We ran r²SCAN ΔSCF on r²SCAN+rVV10 geometries on a C atom (in C9H24N3Zr; bonded to 2 H, N and C; C-N 1.45 Å, C-C 1.53 Å; one of 2 alike) of the adsorbed product of the step Zr(NEtMe)4 → Zr(NEtMe)3* + NEtMe* on clean (100) surface of TiN (adsorbed at an areal density of 0.86/nm²) (remark: not checked against measurements; the product may have lower forms) and found that its initial-state part of the C 1s shift (relative to C bonded to 2 H, N and C in gaseous Zr(NEtMe)4, after adding the adsorbate-free surface's work function) is 0.32 eV. We ran r²SCAN ΔSCF on r²SCAN+rVV10 geometries on a C atom (in C8H10O2Ru; bonded to 2 H, C and Ru; one of 2 alike) of the adsorbed product of the step Ru(dmbd)(CO)3 → Ru(dmbd)(CO)2* + CO* (dmbd = 2,3-dimethylbutadiene) on pristine tungsten (110) substrate (adsorbed at an areal density of 0.88/nm²) (remark: not checked against measurements; the product may have lower forms) and found that its initial-state part of the C 1s shift (relative to C bonded to 2 H, C and Ru in gaseous Ru(dmbd)(CO)3, after adding the adsorbate-free surface's work function) is 0.78 eV. When a C atom (in C2H2; bonded to H and C, and to Cl of the surface) of reacted C2H2 (turned into C2H2Cl (with Cl from the slab, on Si)) on (2×1)-reconstructed Si(100) surface with each dimer atom capped by one Cl (adsorbed at an areal density of 0.85/nm²) is calculated with r²SCAN ΔSCF on r²SCAN+rVV10 geometries (remark: not checked against measurements; other products may be lower), the ΔBE_i(C 1s) vs. gas-phase C$_2$H$_2$, C bonded to H and C is 2.44 eV. We ran r²SCAN ΔSCF on r²SCAN+rVV10 geometries on a C atom (bonded to H, 2 C and Y; one of 15 alike) of intact adsorbed YCp3 on α-cristobalite SiO2(101) with 4.9 single silanols per nm² (coverage 0.61 per nm²) (remark: not checked against measurements) and found that its initial-state part of the C 1s shift (relative to C bonded to H, 2 C and Y in gaseous YCp3) is 0.00 eV.